r2SCAN ΔSCF on r2SCAN+rVV10 geometries predicts that an N atom (in C6H18N3Sn; bonded to 2 C and Sn; one of 3 alike) of the adsorbed product of the step N-H* + Sn(NMe2)4 → N-Sn(NMe2)3* + HNMe2 on NH2-functionalized α-cristobalite SiO2(101) (4.9 groups/nm²) (θ = 0.61 nm⁻²) (remark: its lab check passed, but had no case like this; one of several forms of this termination; the surface is metastable, as it has a lower form; the product may have lower forms) has a N 1s BE (vs. E_vac of the adsorbate-free surface, one-point calibration to experiment) of 402.51 eV.